With DFT (r2SCAN), we obtain for a Ga atom (bonded to 4 O; to 5 O without the defect; 2.24 Å from the defect) at an O vacancy (charge +2; the missing O was bonded to 3 Ga; nearest metals Ga at 2.0 Å, Ga at 2.2 Å, Ga at 2.6 Å, Ga at 3.1 Å and Ga at 3.4 Å) in a-Ga₂O₃ (remark: such values missed their lab check; a learned potential made the glass) a gallium-71 quadrupolar coupling C_Q of 14.5 MHz and a quadrupolar asymmetry parameter ηQ of 0.31.

With DFT (r2SCAN), we obtain for a Ga atom (bonded to 5 O at 1.82 to 1.99 Å) in amorphous oxide with a metal composition of In:Ga:Zn = 1:4:1 (pristine, quenched model 5) (remark: such values missed their lab check; a learned potential made the glass; the sign means little, as η is near 1) a gallium-71 quadrupolar coupling C_Q of 16.5 MHz and a quadrupolar asymmetry parameter ηQ of 0.98.

With HSE06 on r2SCAN geometries, we obtain for a Ga atom (bonded to 6 O; 3.56 Å from the defect) at interstitial H (charge -1; as H on metal; nearest metals Zn at 1.7 Å, Ga at 1.7 Å, Zn at 2.5 Å, Ga at 2.9 Å and Ga at 3.1 Å) in a-GaZnO (Ga:Zn = 5:1) (remark: such values missed their lab check; a learned potential made the glass; usually not the lowest form at this charge) a gallium-71 quadrupolar coupling C_Q of 21.6 MHz.

Calculations on a Ga atom (bonded to 5 O; 3.05 Å from the defect) at an O vacancy holding two H (charge +2; as one H on metal and a hydroxyl; the missing O was bonded to 3 Ga; nearest metals Ga at 2.0 Å, Ga at 2.1 Å, Ga at 2.3 Å, Ga at 2.8 Å and Ga at 3.1 Å) in a-InGaO (In:Ga = 1:2) with LAK on r2SCAN geometries (remark: such values missed their lab check; a learned potential made the glass) yield a gallium-71 quadrupolar coupling C_Q of -10.8 MHz.

Calculations on a Ga atom (bonded to 4 O and 1 H; to 4 O without the defect; 1.77 Å from the defect) at an O vacancy with two H 4.2 and 7.2 Å away (charge +2; as one H on metal and a hydroxyl; the missing O was bonded to 3 Ga; the metals nearest to the vacant site are Ga at 1.9 Å, Ga at 2.2 Å, Ga at 2.3 Å, Ga at 3.0 Å and Ga at 3.0 Å) in a-InGaO (In:Ga = 1:5) with HSE06 on r2SCAN geometries (remark: such values missed their lab check; a learned potential made the glass) yield a gallium-71 quadrupolar coupling C_Q of -9.2 MHz.

With HSE06 on r2SCAN geometries, we obtain for a Ga atom (bonded to 4 O at 1.84 to 1.89 Å) in a-GaZnO (Ga:Zn = 1:1) (pristine, quenched model 6) (remark: such values missed their lab check; a learned potential made the glass; the sign means little, as η is near 1) a gallium-71 quadrupolar coupling C_Q of 12.5 MHz.

With DFT (r2SCAN), we obtain for a Ga atom (neighbours O at 1.76, 1.77 and 1.79 Å; nearest metal Zn at 2.84 Å; 2.59 Å from the defect) at an O vacancy (charge +2; the missing O was bonded to 1 Ga and 2 Zn; nearest metals Zn at 1.7 Å, Ga at 2.6 Å, Zn at 3.1 Å, Zn at 3.2 Å and Ga at 3.3 Å) in a-GaZnO (Ga:Zn = 1:2) (remark: such values missed their lab check; a learned potential made the glass) a gallium-71 quadrupolar coupling C_Q of 63.7 MHz and a quadrupolar asymmetry parameter ηQ of 0.20.

With DFT (r2SCAN), we obtain for a Ga atom (bonded to 4 O; 3.09 Å from the defect) at an O vacancy (charge +2; the missing O was bonded to 2 Ga and 1 Zn; nearest metals Ga at 2.1 Å, Zn at 2.1 Å, Ga at 2.5 Å, Zn at 2.8 Å and Ga at 3.1 Å) in a-GaZnO (Ga:Zn = 2:1) (remark: such values missed their lab check; a learned potential made the glass; includes a lasting rearrangement of the glass) a gallium-71 quadrupolar coupling C_Q of 24.1 MHz and a quadrupolar asymmetry parameter ηQ of 0.12.